Simulation summary

baddeleyite-type hafnium(IV) oxide, P-on-O substitution, O site with Hf coordination number 3 and average bond distance 2.08 Å, supercell moment 0 μB for charge +5, 1 μB for charge +4, metastable atomic arrangement for charge +4 / HISS (remark: it has rearranged away from the named sites; one charge is never the lowest (negative U); an unsure charge correction; such values missed their lab check) / structural relaxation energy of the q = +5 state from the atomic positions of the q = +4 state: 2.78 eV / Huang–Rhys factor S for relaxation in charge state +5 from the geometry of charge state +4: 50 / accepting-mode phonon energy ħΩ for charge state +5, along the +5/+4 configuration coordinate: 53 meV / structural relaxation energy of the q = +4 state from the atomic positions of the q = +5 state: 1.47 eV / Huang–Rhys factor S for relaxation in charge state +4 from the geometry of charge state +5: 48 / accepting-mode phonon energy ħΩ for charge state +4, along the +5/+4 configuration coordinate: 27 meV
amorphous 2:1:2 indium-gallium-zinc oxide, O atom (neighbours Ga at 1.94 Å (which has 3 O), In at 2.21 Å (6 O), In at 2.29 Å (6 O), In at 2.30 Å (6 O); 2.97 Å from the defect) at an O vacancy holding one H (charge +1; as H on metal; the missing O was bonded to 1 In and 2 Ga; nearest metals Ga at 2.1 Å, Ga at 2.4 Å, In at 2.7 Å, Zn at 3.2 Å and Zn at 3.2 Å) / LAK ΔSCF on r2SCAN geometries (remark: not checked against measurements; a learned potential made the glass; without the cell's charged background, about 0.2 eV higher per unit of positive charge) / O 1s binding energy relative to the average for oxygen in the defect-free film: 0.34 eV
gas-phase reaction Ni(CO)3(OH2) → Ni(CO)2(OH2) + CO / a collision-limit estimate on PBE0-D3(BJ) (remark: not checked against measurements) / upper limit of log10 k∞ (k∞ in s⁻¹) at 200 °C: 5.2 / upper limit of log10 k∞ (k∞ in s⁻¹) at 300 °C: 7.4 / upper limit of log10 k∞ (k∞ in s⁻¹) at 400 °C: 8.9
In-Zn-O in the amorphous phase (In:Zn at. ratio 2:1), O atom (neighbours In at 2.10 Å (which has 6 O), Zn at 2.11 Å (5 O), In at 2.12 Å (6 O), In at 2.23 Å (4 O); 2.9 Å from the defect) at an O vacancy (charge +1; the missing O was bonded to 2 In and 1 Zn; nearest metals Zn at 2.0 Å, In at 2.0 Å, In at 2.0 Å, In at 3.6 Å and Zn at 3.6 Å) / HSE06 on r2SCAN geometries (remark: not checked against measurements; a learned potential made the glass; the structure isn't a minimum in HSE06; it may ionize in a larger cell; this form is never the stable one in HSE06) / oxygen-17 isotropic hyperfine coupling (HFC): -77.0 MHz / ¹⁷O hyperfine principal value (smallest in magnitude): -64.0 MHz / oxygen-17 principal hyperfine parameter A of intermediate magnitude: -64.0 MHz / ¹⁷O hyperfine principal value (largest in magnitude): -103 MHz
h-HfRuP, r2SCAN-optimized geometry / HSE / v_F (Fermi-surface average): 3.60 ×10⁵ m/s
single-silanol-terminated (101) surface of α-cristobalite SiO₂ with a hydroxyl density of 4.9 nm⁻², etch step (*O)Si(CH3)3 + HF(g) + NH3(g) → *OH + NH3(g) + SiF(CH3)3(g) (HF breaking the last Si-O back bond, with NH3 as the proton's relay), computational cell spanning 1.63 nm² in the surface plane / HSE06-D3(BJ)//r2SCAN+rVV10 / calculated band gap of the thin slab before the reaction step, including surface states: 6.76 eV / E_HOMO (slab, before reaction, vs. vacuum): -7.98 eV / E_LUMO (slab, before reaction, vs. vacuum): -1.21 eV
gas-phase reaction Pt(Me-amd)2 → Pt(Me-amd) + Me-amd, Me-amd: N,N'-dimethylacetamidinato / r2SCAN-D4//PBE0-D3(BJ) (remark: not checked against measurements) / bond dissociation enthalpy at 298 K: 444.5 kJ/mol
the aqueous cleavage of the Si-F bond of Si(OH)F2-F by water, 3 further explicit waters, in pure water, associative path / PBE0-D3(BJ)/SMD//B3LYP-D4 (remark: this method missed its lab check) / ΔG of the reactant complex vs. separated reactants (25 °C): 5.8 kJ/mol / relative Gibbs energy of TS1 (Si-O formation, 25 °C, separated reactants taken as zero): 25.0 kJ/mol / Gibbs free energy at 25 °C of adduct intermediate Int1 referenced to the infinitely separated reactants: 5.4 kJ/mol / Gibbs free energy change from the separated reactants to the second intermediate, an adduct, at 25 °C: 7.3 kJ/mol / relative Gibbs energy of TS3 (Si-F scission, 25 °C, separated reactants = 0): 32.2 kJ/mol / Gibbs energy ΔG of the post-reactive complex relative to the reactants at infinite separation (25 °C): 4.2 kJ/mol
pristine anatase TiO₂(001), etch step CH3Cl(g) → CH3 (on 1 O) + Cl (on 1 Ti) (CH3Cl breaking its C-Cl bond), simulation cell with a 1.28 nm² cross-section parallel to the surface / ωB97M-V//r2SCAN+rVV10 (remark: not checked against measurements) / energy of adsorption before the reaction step (negative if bound): -0.59 eV / energy change from the separated reactants to the product: -1.45 eV
diffusion of the Co vacancy in bulk CoSi2 / RPBE+D4 (remark: the same calculation in r2SCAN missed its lab check; its dispersion energy is unsure) / migration barrier E_m: 2.80 eV
NaPb₃ (Pm3̄m, no. 221), r2SCAN-optimized geometry / HSE / v_F (Fermi-surface average): 11.6 ×10⁵ m/s
dissociation of adsorbed CH₃C(C)CH₂ into CH₃C(C)CH* and H* on Al-terminated Al₃Ti(110) / rev-vdW-DF2 (remark: this method missed its lab check) / forward activation barrier from the adsorbed reactant: 1.25 eV
F-terminated bixbyite Y₂O₃(111) (3.1 F nm⁻²), reaction Y* + 3 F* + 2 Sn(acac)2(g) → Y vacancy + YF(acac)2(g) + 2 SnF(acac)(g) at a top Y atom (originally bonded to 3 O and 3 F), simulation cell with a 1.94 nm² cross-section parallel to the surface / r2SCAN+rVV10 (remark: this method missed its lab check on which materials etch) / overall ΔE per removed atom: 7.07 eV
[MoO₃(C₆H₅O)(OH)]2- in aqueous media, trigonal bipyramidal, singlet, ligand bound by 1 phenolic O; ligand, in any protonation state: phenolate / B3LYP-D4/C-PCM with no outer waters / O–H bond length for the most positively charged H: 0.969 Å / ZPE correction: 302.5 kJ/mol / coordination number of Mo: 5
gas-phase ion-pair dissociation e⁻ + Ta(O)H₂ → TaH₂⁺ + O⁻ + e⁻ / PBE0-D3(BJ)//ωB97X-D3(BJ) (remark: not checked against measurements) / thermochemical threshold at 0 K: 14.39 eV
Ir(MeCp)(chd) adsorbed on Ir(111) precovered with 7.4 O per nm², 1.61 nm² cell, chd: 1,3-cyclohexadiene / rev-vdW-DF2 (remark: this method missed its lab check on clean surfaces; an adsorbed state may be short-lived) / adsorbate binding energy (negative = attractive): -1.09 eV / adsorption energy penalty vs. the clean surface (positive = weaker binding): 0.08 eV
Fe atom at an interstitial site inside a suspended 2H-MoTe₂ monolayer / HSE (remark: such values missed their lab check) / transition level ε(-/0) measured from the VBM: 1.36 eV / transition level ε(-/0) measured down from the CBM: 0.21 eV / ε(0/-1) vs. vacuum: -3.86 eV
non-crystalline Al₂O₃ with 7.2 surface OH groups per square nanometer, reaction O-H* + HfCl4 → O-HfCl3* + HCl at a full inhibitor layer of (dimethylamino)trimethylsilane (bound by SiMe3(NMe2) + H* → SiC3H9* + C2H7N; 2.7 per nm²), surface cell area 1.11 nm², p = 10 Pa / transition-state theory on HSE06-D3(BJ)//r2SCAN+rVV10 (remark: not checked against measurements; one patch of a glass that a learned potential made; the slab has a lower form; with estimated vibrations) / log₁₀ of the net reaction rate per surface site (s⁻¹) at 150 °C, side reactions ignored: 0.6 / log₁₀ of the net reaction rate per surface site (s⁻¹) at 250 °C, side reactions ignored: 0.2 / log₁₀ of the net reaction rate per surface site (s⁻¹) at 350 °C, side reactions ignored: -0.1
clean (100) surface of MgO, surface Mg atom (bonded to 5 O, and to Cl of the adsorbate; 0.1 Å above the adsorbate-free surface's top heavy atom) beside intact adsorbed AlMe2Cl, θ = 0.71 nm⁻² / r2SCAN ΔSCF on r2SCAN+rVV10 geometries (remark: its lab check passed, but had no case like this) / Mg 2p3/2 core-level shift with respect to the substrate line: 0.64 eV / initial-state part of BE(Mg 2p3/2) − BE(substrate Mg 2p3/2): 0.48 eV / relaxation contribution to the Mg 2p3/2 chemical shift with respect to the substrate peak: 0.16 eV
carbon (C) (Fd3̄m, no. 227), Ge-vacancy complex, total magnetic moment 1 μB for q = +1 and 2 μB for q = 0 / HSE (remark: such values missed their lab check) / structural relaxation energy of the q = +1 state from the atomic positions of the q = 0 state: 0.06 eV / Huang–Rhys factor S for relaxation in charge state +1 from the geometry of charge state 0: 0.56 / accepting-mode phonon energy ħΩ for charge state +1, along the +1/0 configuration coordinate: 114 meV / structural relaxation energy of the q = 0 state from the atomic positions of the q = +1 state: 0.07 eV / Huang–Rhys factor S for relaxation in charge state 0 from the geometry of charge state +1: 0.56 / accepting-mode phonon energy ħΩ for charge state 0, along the +1/0 configuration coordinate: 118 meV
single Rh adatom on a free-standing pristine 1H-WS₂ monolayer, transition state for permeation through the layer / r2SCAN+rVV10 / energy penalty for distorting the sheet: 7.79 eV
amorphous 3:1:2 indium-gallium-zinc oxide, Ga atom (bonded to 4 O; 3.67 Å from the defect) at interstitial H (charge -1; as a hydroxyl; nearest metals Ga at 2.4 Å, In at 2.6 Å, Zn at 2.7 Å, In at 2.7 Å and In at 2.9 Å) / LAK on r2SCAN geometries (remark: such values missed their lab check; a learned potential made the glass; metals trap two of the electrons, and in HSE06 such forms are almost never as stable as charge +1; includes a lasting rearrangement of the glass) / ⁷¹Ga C_Q: 7.7 MHz
the transition state of the gas-phase reaction MoO2Br2 + cyclo[CH2SiH2CH2SiH2] → MoO2(CH2SiH2CH2SiH2Br)Br, singlet path; second reactant: a molecular model of a carbosilane ring of two Si; surface modeled: a low-k organosilicate / ωB97X-D3(BJ) / absolute value of the imaginary frequency: 206 1/cm / length of the additional Mo-Si bond between the two reactants: 3.00 Å / Mayer bond order of the extra molybdenum–silicon bond connecting the two reactant fragments: 0.15 / Hirshfeld charge of the first reactant fragment: -0.14 e
In-Zn-O in the amorphous phase (In:Zn at. ratio 1:3), O atom (bonded to 1 In and 3 Zn at 1.97 to 2.46 Å), quenched, defect-free, sample ID 1 / r2SCAN with semicore states (remark: such values missed their lab check; a learned potential made the glass) / ¹⁷O quadrupole coupling C_Q (eQV_zz/h): 4.43 MHz
L12 MgAg₃, r2SCAN-optimized geometry / LAK / areal ballistic conductance for transport normal to the (001) plane: 0.829 ×10¹⁵ S/m² / areal ballistic conductance for transport normal to the (110) plane: 0.896 ×10¹⁵ S/m² / areal ballistic conductance for transport normal to the (111) plane: 0.875 ×10¹⁵ S/m²
adatom on Ru(0001), reaction Ru(acac)* + Hacac(g) → Ru(acac)2* + 0.5 H2(g) at the added Ru atom (originally bonded to 3 Ru), simulation cell with a 1.57 nm² cross-section parallel to the surface / rev-vdW-DF2//r2SCAN+rVV10 (remark: not checked against measurements; its electronic state is in doubt) / reaction energy of ligand uptake: -1.73 eV
InGaZnO4 (P2/m), Zn on Ga's site next to a vacancy of O, with its cations ordered, on the O site with 2 Ga + 2 Zn neighbours at a mean 1.99 Å, net spin 1 μB at charge 0 and 0 μB at charge -1 / DD-r2SCAN + one-dimensional multiphonon theory with HSE06 coupling (remark: one charge is never the lowest (negative U); such values missed their lab check badly, and real capture can be far faster) / electron capture cross-section σ_n at 300 K via direct multiphonon emission, defect charge q = 0 before capture: 3.6e-14 cm²
gas-phase dissociation SiF3(acac) → SiF2(acac) + F, acac: acetylacetonato / ωB97M-V//ωB97X-D3(BJ) (remark: not checked against measurements) / bond dissociation energy at 0 K: 5.08 eV
zinc-blende Ge₀.₅Si₀.₅, Be-on-Si substitution, ordered structure, -2 charge state, defect concentration 1×10²⁰ cm⁻³, electron-phonon scattering neglected / r2SCAN + T-matrix and Boltzmann transport (remark: this method missed its lab check on dopants that give free carriers; the change in the bonds probably reaches beyond the atoms calculated; the real, disordered material conducts heat much less well) / mean phonon-defect scattering rate τ⁻¹ at 0.5 THz from the force-constant perturbation V_K alone: 0.0035 ns⁻¹ / mean phonon-defect scattering rate τ⁻¹ at 1 THz from the force-constant perturbation V_K alone: 0.059 ns⁻¹ / mean phonon-defect scattering rate τ⁻¹ at 1.5 THz from the force-constant perturbation V_K alone: 0.34 ns⁻¹ / mean phonon-defect scattering rate τ⁻¹ at 2 THz from the force-constant perturbation V_K alone: 1.5 ns⁻¹ / mean phonon-defect scattering rate τ⁻¹ at 3 THz from the force-constant perturbation V_K alone: 16 ns⁻¹ / mean phonon-defect scattering rate τ⁻¹ at 4 THz from the force-constant perturbation V_K alone: 15 ns⁻¹
bare TiN(100) slab, MoO2Cl2 adsorbed on a full inhibitor layer of benzenethiol (bound by PhSH → C6H5S* + ½ H2; 2.8 per nm²), surface cell area 1.78 nm², p = 10 Pa / transition-state theory on optB88-vdW//r2SCAN+rVV10 (remark: not checked against measurements; with estimated vibrations) / log10 of the equilibrium fractional coverage of the molecular (non-dissociated) precursor state at 400 °C, ignoring its reactions: -5.3
a rearranged form of amorphous Si3N4 with NH2 and NH, after replacing 0.9 NH2 per nm² by Cl, 1.16 nm² cell / r2SCAN+rVV10 (remark: from a provisional projection; one patch of a glass that a learned potential made) / initial mean ICOHP of intact Si–N backbonds, surface Si later bonded to 1 added Cl: -7.95 eV / post-modification mean ICOHP of surviving back bonds to N at surface Si bonded to 1 added Cl: -8.09 eV
gaseous SiCl2, name: silicon dichloride / PBE0-D3(BJ)//ωB97X-D3(BJ) (remark: this method's mean absolute error is over its lab check's limit) / AEA: 1.30 eV